Computed values

1. Ca2GdO3 (space group P-3m1): HSE06 formation enthalpy -2.88 eV per atom
2. perovskite SrTaO2N: G0W0 from r2SCAN (with r2SCAN's spin-orbit coupling added) computed lowest direct G₀W₀ quasiparticle gap including SOC 2.07 eV, lowest direct bandgap relative to the fundamental bandgap (one-shot GW with spin-orbit interaction) 0.00 eV
3. Mg4In2N(112) surface (space group I4_1/amd): r2SCAN specific surface energy 0.87 J/m²
4. C3O2S2F4 (space group P21/c): DD-RSH-CAM computed band-gap energy 7.52 eV
5. CaSb2Te4 (space group R-3m): r2SCAN theoretical density 5.53 g/cc, energy above the convex hull of competing phases 36 meV per atom, E_coh per atom 2.93 eV per atom
6. Fe5Co3 (space group Im-3m), (110) surface: RPBE energy of nitrogen adsorption with the revised Perdew–Burke–Ernzerhof (RPBE) functional -0.57 eV
7. wolframite NiWO4: r2SCAN+U magnetization M 0.00 μ_B/atom
8. Sc3MgCo2 (space group P4/mmm): r2SCAN formation enthalpy -0.26 eV per atom
9. CaHfN2 (space group R-3m), carriers: holes: HSE06 with spin-orbit coupling where it matters, at 300 K hole density-of-states effective mass (HSE06) 0.47 m0
10. Hf3SiO8 (space group I-42m): r2SCAN (on a learned potential's structures, which DFT didn't relax again where its forces were small, with any size correction from that potential's own relaxations) 3D migration barrier of interstitial H 1.117 eV
11. Al2Mo3O12 (space group Pbcn), V on Al's site: r2SCAN, against HSE06's band edges donor level below the CBM 2.74 eV, EA − EV 3.98 eV, depth ΔE of the deepest defect level from the closer of Ec and Ev 2.54 eV
12. Ba15Hf16GeO48 (space group R3m): PBEsol formation enthalpy -3.36 eV per atom
13. Fe7RhSe16 (space group R-3): r2SCAN formation enthalpy -0.29 eV per atom
14. Sc4C5(110) surface (space group Pbam): r2SCAN+rVV10 specific surface energy 1.63 J/m²
15. PbFCl-type PrOCl (space group P4/nmm): DD-RSH-CAM (remark: 4f levels left out) computed DD-RSH-CAM direct–fundamental gap difference Eg,dir − Eg 0.00 eV
16. Y2GeO2 (space group I4/mmm): r2SCAN mean atomic volume 18.9 Å3/atom